{"compound": "O vacancy near the (1-100)-oriented 4H-SiC/SiO2 interface", "system": "at a depth of 1.3 Å in amorphous SiO2 from interface 1, 2-fold coordinated by Si", "method": "HSE06 hybrid DFT", "remark": "one site in one model; a metastable level; its rebonding leaves an atom further out short of a bond; not converged with the cell's size; this method missed its lab check; includes rebonding", "vertical level above valence band of 4H-SiC (charge +2 to +1) [eV]": 2.56, "relaxation energy after the vertical transition (charge +2 to +1) [eV]": 1.89, "mass-weighted displacement ΔQ between the charge states (+2/+1) [amu^½ Å]": 5.3}